When a neutral missing silicon atom (next to 4 Ge) in GeSiCSn [No. 6] (24-atom cell, from the pure elements) is calculated with vdW-DF-cx (remark: doubtful: it includes the strain energy of another functional's geometry), the defect formation energy is 0.20 eV. We ran DFT-PBE on a neutral missing oxygen atom (site 2 of 8) in ordered Zr₀.₂₅Ti₀.₇₅O₂ [No. 6] (24-atom cell, from the pure elements) (remark: doubtful: it includes the strain energy of another functional's geometry) and found that its defect formation energy is 6.09 eV.